DFT (r2SCAN) run on CrAlP (I4mm) finished: electron effective mass for density of states calculations = 1.5 mₑ, 300 K effective density of conduction-band states N_C = 4.7e+19 cm^-3, splitting between the lowest and second-lowest conduction bands = 1.09 eV, effective mass (holes) = 0.80 mₑ, valence band DOS mass = 2.1 mₑ, effective valence band density of states (300 K) = 7.5e+19 cm^-3
DFT (r2SCAN) run on monoclinic Pr2Ta2O7Cl2 (C2/m) finished: electron effective mass for density of states calculations = 6.1 mₑ, 300 K effective density of conduction-band states N_C = 3.8e+20 cm^-3, splitting between the lowest and second-lowest conduction bands = 0.27 eV, effective mass (holes) = 2.7 mₑ, valence band DOS mass = 5.1 mₑ, effective valence band density of states (300 K) = 2.9e+20 cm^-3
r2SCAN+rVV10 run on monoclinic Cs3LiPa2Se6 (C2/m) finished: electron effective mass for density of states calculations = 2.9 mₑ, 300 K effective density of conduction-band states N_C = 1.2e+20 cm^-3, separation between the lowest conduction band and the next one of the same spin = 0.05 eV, valence band DOS mass = 29 mₑ, effective valence band density of states (300 K) = 3.9e+21 cm^-3, energy offset ΔE to the next same-spin valence band = 1.85 eV
r2SCAN+U run on monoclinic Ba2Co2ClF7 (P2_1/m) finished: electron effective mass for density of states calculations = 26 mₑ, 300 K effective density of conduction-band states N_C = 3.3e+21 cm^-3, separation between the lowest conduction band and the next one of the same spin = 0.00 eV, spin splitting between the conduction band edges = 0.08 eV, effective mass (holes) = 11 mₑ, valence band DOS mass = 9.9 mₑ